Computed values

When an adlayer of CH3 on Si-terminated ZrSi2(021) (axes c < a < b) (0.92 nm² cell) is calculated with optB88-vdW//rev-vdW-DF2 (remark: not checked against measurements), the average adsorption energy per adsorbate at a coverage of 1.1 nm⁻² (negative if bound) is -2.76 eV, the average adsorption energy per adsorbate at a coverage of 2.2 nm⁻² (negative if bound) is -2.71 eV, the average adsorption energy per adsorbate at a coverage of 3.3 nm⁻² (negative if bound) is -2.63 eV, the average adsorption energy per adsorbate at a coverage of 5.5 nm⁻² (negative if bound) is -2.44 eV, the average adsorption energy per adsorbate at a coverage of 6.6 nm⁻² (negative if bound) is -2.36 eV and the average adsorption energy per adsorbate at a coverage of 7.6 nm⁻² (negative if bound) is -2.22 eV.
When NO adsorbed on Ni-terminated δ-Ni2Si(100) (axes b < a < c) (periodic surface cell of 1.05 square nanometres) is calculated with RPBE//rev-vdW-DF2 (remark: not checked against measurements; the surface itself rearranges), the average adsorption energy per adsorbate at a coverage of 11.5 nm⁻² (negative if bound) is -0.89 eV and the average adsorption energy per adsorbate at a coverage of 13.4 nm⁻² (negative if bound) is -0.74 eV.
We ran r2SCAN+rVV10//rev-vdW-DF2 on NH3 adlayer on the Mo(111) surface (periodic surface cell of 1.2 square nanometres) (remark: at best metastable in rev-vdW-DF2) and found that its average adsorption energy per adsorbate at a coverage of 10.0 nm⁻² (negative if bound) is -0.62 eV.
When CH3 adlayer on the Rh(111) surface (periodic surface cell of 1.01 square nanometres) is calculated with r2SCAN+rVV10//rev-vdW-DF2 (remark: at best metastable in rev-vdW-DF2; a forced packing, past saturation; the slab's lower magnetic state isn't used), the average adsorption energy per adsorbate at a coverage of 12.9 nm⁻² (negative if bound) is -1.02 eV.
We ran rev-vdW-DF2 on PF3 adsorbed on Si-terminated tetragonal MoSi2(112) (periodic surface cell of 1.24 square nanometres) (remark: not checked against measurements; the surface itself rearranges) and found that its average adsorption energy per adsorbate at a coverage of 4.8 nm⁻² (negative if bound) is -0.36 eV.
When CH3 adlayer on the Ru(10-15) surface (periodic surface cell of 1.35 square nanometres) is calculated with optB88-vdW//rev-vdW-DF2 (remark: the surface itself rearranges; a forced packing, past saturation), the average adsorption energy per adsorbate at a coverage of 14.8 nm⁻² (negative if bound) is -1.28 eV.
When an adsorbed layer of C2H4 on Si-terminated MnP-type RhSi(011), indexed with b < a < c (periodic surface cell of 1.58 square nanometres) is calculated with optB88-vdW//rev-vdW-DF2 (remark: not checked against measurements), the average adsorption energy per adsorbate at a coverage of 0.6 nm⁻² (negative if bound) is -1.08 eV, the average adsorption energy per adsorbate at a coverage of 4.4 nm⁻² (negative if bound) is -1.01 eV and the average adsorption energy per adsorbate at a coverage of 5.1 nm⁻² (negative if bound) is -1.03 eV.
When an adlayer of AlF on Al/Co-terminated CoAl(110) (0.91 nm² cell) is calculated with rev-vdW-DF2 (remark: not checked against measurements), the average adsorption energy per adsorbate at a coverage of 13.2 nm⁻² (negative if bound) is -2.36 eV.
When CH3 adlayer on the Cu(111) surface (periodic surface cell of 0.9 square nanometres) is calculated with optB88-vdW//rev-vdW-DF2 (remark: a forced packing, past saturation), the average adsorption energy per adsorbate at a coverage of 12.2 nm⁻² (negative if bound) is -0.81 eV.
We ran rev-vdW-DF2 on a layer of adsorbed NH3 on silicon-terminated TaSi2 (10-12) (periodic surface cell of 1.53 square nanometres) (remark: not checked against measurements) and found that its average adsorption energy per adsorbate at a coverage of 0.7 nm⁻² (negative if bound) is -0.89 eV, its average adsorption energy per adsorbate at a coverage of 2.6 nm⁻² (negative if bound) is -0.70 eV, its average adsorption energy per adsorbate at a coverage of 3.9 nm⁻² (negative if bound) is -0.59 eV, its average adsorption energy per adsorbate at a coverage of 4.6 nm⁻² (negative if bound) is -0.52 eV and its average adsorption energy per adsorbate at a coverage of 5.2 nm⁻² (negative if bound) is -0.45 eV.
We ran optB88-vdW//rev-vdW-DF2 on an adlayer of CO on Al/Rh-terminated RhAl(110) (1.01 nm² cell) (remark: not checked against measurements; a forced packing, past saturation) and found that its average adsorption energy per adsorbate at a coverage of 12.9 nm⁻² (negative if bound) is -0.95 eV, its average adsorption energy per adsorbate at a coverage of 13.8 nm⁻² (negative if bound) is -0.82 eV and its average adsorption energy per adsorbate at a coverage of 15.8 nm⁻² (negative if bound) is -0.61 eV.
When C2H4 adlayer on the Ir(211) surface (periodic surface cell of 1.09 square nanometres) is calculated with optB88-vdW//rev-vdW-DF2 (remark: lies above a mixture of thinner and denser layers in rev-vdW-DF2), the average adsorption energy per adsorbate at a coverage of 4.6 nm⁻² (negative if bound) is -1.58 eV.